First-principles data

SnWSSe3 [Pm, monoclinic] by MS-B86bl (remark: doubtful: it includes the strain energy of another functional's geometry) → formation energy from the elements -0.20 eV per atom
Nb3Mo2CrC2N4 [Cm, monoclinic] by r2SCAN → formation energy from the elements -0.56 eV per atom
W5VN6 [P3m1, trigonal] by PBEsol → formation energy from the elements -0.34 eV per atom
Ce3Pt4Ge2Si2 [Immm, orthorhombic] by PBEsol → formation energy from the elements -1.04 eV per atom
ZrTiPd2Si2 [I-4, tetragonal] by r2SCAN → formation energy from the elements -0.26 eV per atom
CoFeAl [I4mm, tetragonal] by r2SCAN (remark: doubtful: it includes the strain energy of another functional's geometry) → formation energy from the elements -0.25 eV per atom
MnCo2InN [P4/mmm, tetragonal] by PBEsol (remark: doubtful) → formation energy from the elements -0.18 eV per atom
TaCo4Ge5 [P4/mmm, tetragonal] by r2SCAN → formation energy from the elements 0.11 eV per atom
Sn6Ge7Pb3 [Pm, monoclinic] by GAM (remark: doubtful: it includes the strain energy of another functional's geometry) → formation energy from the elements 0.24 eV per atom
LiRhNiGa [F-43m, cubic] by RPA@r2SCAN (remark: doubtful: it includes the strain energy of another functional's geometry) → formation energy from the elements -0.47 eV per atom
Ta2IrGe2 [P4/mbm, tetragonal] by PBEsol → formation energy from the elements -0.24 eV per atom
Hf4TiMo [Amm2, orthorhombic] by HSE06 (remark: doubtful: it includes the strain energy of another functional's geometry) → formation energy from the elements 0.06 eV per atom
Fe5BSi2 [I4/mcm, tetragonal] by r2SCAN → formation energy from the elements -0.22 eV per atom
TiCrP [P-62m, hexagonal] by PBEsol → formation energy from the elements -1.06 eV per atom
Pt2CoPdNi4Si4 [Amm2, orthorhombic] by optB86b-vdW (remark: doubtful: it includes the strain energy of another functional's geometry) → formation energy from the elements -0.59 eV per atom
Sc2PtCu2 [I4/mmm] by r2SCAN+SOC (remark: doubtful: it includes the strain energy of another functional's geometry) → formation energy from the elements -0.68 eV per atom
Ba3SiO [Pm-3m, cubic] by SevenNet-0 (machine-learned potential) → formation energy from the elements -1.21 eV per atom
Lu5BiTe4 [Immm, orthorhombic] by r2SCAN+SOC (remark: doubtful: it includes the strain energy of another functional's geometry) → formation energy from the elements -1.17 eV per atom
Hf2Ta3Si4 [P21/c, monoclinic] by LDA (remark: doubtful: it includes the strain energy of another functional's geometry) → formation energy from the elements -0.81 eV per atom
Ga2AlAs3 [F222, orthorhombic] by HSE06 (remark: doubtful: it includes the strain energy of another functional's geometry) → formation energy from the elements -0.03 eV per atom
Hf5W2 [R-3m, rhombohedral] by HSE06 → formation energy from the elements 0.22 eV per atom
Pt3TiTeSe7 [Cm, monoclinic] by r2SCAN+D3(BJ) → formation energy from the elements -0.59 eV per atom
HfNbInC [P-3m1, trigonal] by HSE06 → formation energy from the elements -0.70 eV per atom
C5H8Te3 [C2/c, monoclinic] by r2SCAN+D4 (remark: doubtful: it includes the strain energy of another functional's geometry) → formation energy from the elements 0.10 eV per atom
Hf2TiRuO8 [C2/m] by PBEsol → formation energy from the elements -2.78 eV per atom
Hf7Ni6 [R-3m, rhombohedral] by optPBE-vdW → formation energy from the elements -0.37 eV per atom
ZnCdSe4 [P21/c, monoclinic] by SCAN+rVV10 → formation energy from the elements -0.40 eV per atom
B4N2PSb [Cm] by TM (remark: doubtful: it includes the strain energy of another functional's geometry) → formation energy from the elements 0.02 eV per atom
Ir2GaB [Cmcm, orthorhombic] by PET-OMat-S (machine-learned potential) → formation energy from the elements -0.27 eV per atom
Al10N8AsP [C222, orthorhombic] by PET-MAD-S 1.6 (machine-learned potential) → formation energy from the elements -1.26 eV per atom
CrNiCo4Al2 [R-3m, rhombohedral] by HSE06 (remark: doubtful: it includes the strain energy of another functional's geometry) → formation energy from the elements -0.13 eV per atom
PdPtSn2S6 [Cm] by r2SCAN+rVV10 → formation energy from the elements -0.48 eV per atom